Computed values

* amorphous SiO2 surface with an OH density of 4.1 nm⁻², diethylzinc adsorbed on a full inhibitor layer of (dimethylamino)trimethylsilane (bound by SiMe3(NMe2) + H* → SiC3H9* + C2H7N; 2.8 per nm²), 1.45 nm² cell: rev-vdW-DF2//r2SCAN+rVV10 (remark: not checked against measurements; one patch of a glass that a learned potential made; the slab has a lower form) molecular adsorption energy (negative if bound) -0.45 eV